1. hydroxylated monoclinic HfO2(001) surface (7.6 bridging OH/nm²), N atom (in C8H25N4Sn; bonded to H, 2 C and Sn; donating an H bond to O) of reacted Sn(NMe2)4 (turned into C8H25N4Sn (with H from the slab, on Hf and O)), 0.95 nm⁻² coverage: PBEsol ΔSCF on r²SCAN+rVV10 geometries (remark: not checked against measurements; other products may be lower) XPS chemical shift of N 1s relative to nitrogen bonded to 2 C and Sn in gaseous tetrakis(dimethylamino)tin 1.36 eV